DFT results

Q: What does PBEsol give for AuCuAl2 (space group P21/m)?
A: The calculated energy gap is 0.00 eV.

Task: estimate the PBE+D3(BJ) result for a two-dimensional crystal of 3R-MoSSe (1 layer).
Answer: mean nearest-neighbor separation 2.447 angstrom, out-of-plane distance between the outermost atoms 3.245 angstrom and lattice parameter along the a axis 3.216 angstrom

Task: estimate the PBE+D3(BJ) result for TeSe3O12 (space group P-1) (remark: doubtful: it includes the strain energy of another functional's geometry).
Answer: alloy formation enthalpy from the Pnma parent compounds TeO₃ and SeO₃ 9.764 meV per atom

Task: estimate the HSE06 result for a neutral Hf-on-Zr antisite (Hf(Zr)) in a sheet of ordered Hf₀.₅Zr₀.₅S₂ (36-atom cell).
Answer: calculated largest spacing between adjacent energy levels near the Fermi level 1.918 eV and calculated energy of the lowest unoccupied state relative to the highest occupied state 1.918 eV

Task: estimate the PBEsol result for Ga substituting for Al (Ga(Al)) in Al₂CoIr (space group #123) (25% Ga).
Answer: lattice parameter along the a axis 2.927 angstrom, lattice parameter c 5.799 angstrom, mean distance between the dopant and its 14 nearest neighbours 2.698 angstrom and ΔV_atom/V_atom 0.520 %

Task: estimate the r²SCAN result for a TiGeO₄(0 1 0) slab (space group #65) (6.5 Å film).
Answer: surface energy per unit area 0.89 J/m2

Q: What does PBEsol give for an AlGaNAs(112̄0) slab (space group #156) (7.2 Å film) (remark: doubtful: it includes the strain energy of another functional's geometry)?
A: The surface energy per unit area is 0.19 J/m2.

Task: estimate the r²SCAN result for the (11-20) surface of AgAlS2 (space group P3m1) (8.7 Å film) (remark: doubtful: it includes the strain energy of another functional's geometry).
Answer: surface energy per unit area 0.43 J/m2

Task: estimate the PBE+D3(BJ) result for ordered W₀.₅Mo₀.₅Te₂ (space group #6) (remark: doubtful: the k-mesh, or the interpolation on it, may be too coarse).
Answer: density of states N(E) averaged over approximately EF ± 0.4 eV 0.335 states/eV per atom

Q: What does r2SCAN+D3(BJ) give for a B4 magnesium selenide(112̄0) slab (4.2 Å film) (remark: doubtful: it includes the strain energy of another functional's geometry)?
A: The surface energy per unit area is 0.55 J/m2.

Task: estimate the r²SCAN result for TiTaS₂Se₂ (space group #12) (remark: doubtful: it includes the strain energy of another functional's geometry).
Answer: E_form -1.23 eV/atom

Task: estimate the PET-OMat-S (machine-learned potential) result for ScInN2 (space group R-3m) (remark: without LO-TO splitting).
Answer: maximum zone-center phonon frequency (no LO-TO splitting) 545 cm^-1

Q: What does r²SCAN give for ordered W₀.₅Mo₀.₅O₃ (space group #51) (remark: doubtful: it includes the strain energy of another functional's geometry)?
A: The E_form is -2.17 eV/atom.

Task: estimate the PET-MAD-S 1.6 (machine-learned potential) result for a neutral Zr-on-Ti antisite (next to 1 Hf, 3 Ti and 12 W) in HfZrTi2W8 (space group P3m1) (36-atom cell, from the pure elements).
Answer: energy of formation -0.32 eV

Task: estimate the PET-MAD-S 1.6 (machine-learned potential) result for PdW₃Ge₂Si₃ (space group #42).
Answer: GH 93.43 GPa, Hill Young's modulus EH 242.5 GPa and max. Γ phonon freq. (computed cell) 312.2 cm^-1

Task: estimate the PBE result for a cubic scandium nitride(1 1 0) slab (16.0 Å film).
Answer: VBM depth below vacuum 3.32 eV

Task: estimate the r2SCAN+D3(BJ) result for an ordered Sn₀.₅Ge₀.₅(101̄0) slab (space group #186) (11.2 Å film, hydrogen-capped).
Answer: calculated energy gap 0.72 eV

Task: estimate the PBEsol result for a neutral Sb-on-As antisite (Sb(As)) in ordered AlAs₀.₂₅Sb₀.₇₅ (space group #121) (32-atom cell, from the pure elements).
Answer: energy of formation 0.65 eV

Q: What does PBE give for an ordered Mg₀.₅Cd₀.₅Te(112̄0) slab (space group #160) (9.3 Å film)?
A: The mean nearest-neighbor separation is 2.784 angstrom, the slab thickness between the outermost nuclei is 7.488 angstrom and the closest atom–atom distance is 2.761 angstrom.

Q: What does PBEsol give for Pb₂Pd (space group #140)?
A: The E_form is -0.22 eV/atom.

Task: estimate the PBE0@PBE result for a fluorite-type barium chloride(1 1 1) slab (8.5 Å film).
Answer: VBM depth below vacuum 8.48 eV

Task: estimate the MACE-MPA-0 (machine-learned potential) result for Cd2Mg3ZnO6 (space group P1).
Answer: polycrystalline transverse sound velocity 2.599 km/s and Debye temperature ΘD from the average sound velocity 363.6 K

Q: What does r²SCAN give for the (1 1 1) face of Li₂O (lithium oxide) (space group #225) (10.5 Å film)?
A: The CBM depth below vacuum is 0.66 eV.

Q: What does PET-OMAD-S (machine-learned potential) give for a neutral vacant C site (Va(C)) (next to 4 Nb) in NbSiC₂ (space group #156) (32-atom cell, from the pure elements)?
A: The energy of formation is 0.63 eV.